Simulation summary

## Hf4AlC3 in P63/mmc, +1% biaxial strain in the (11-20) plane, other dimensions held
MS-PBEl results
density of states within about 0.4 eV of the Fermi level: 0.217 states/eV per atom

## Ga4B2P5Sb in P3m1
hybrid DFT (HSE06) results
density of states within about 0.4 eV of the Fermi level: 0.076 states/eV per atom